Simulation summary

Crystal, Symmetry, Case, Theory, Remark, Result
rhombohedral Hf2Mn3Ir, R-3m, -3% biaxial strain in the (11-20) plane, DFT-r2SCAN, not the ground state; without LO-TO splitting, highest optical phonon frequency at Γ 376 cm^-1
CuC2NH2Br, P-1, +1.2% biaxial strain in the (010) plane, rVV10, -, computed VBM–CBM gap 0.90 eV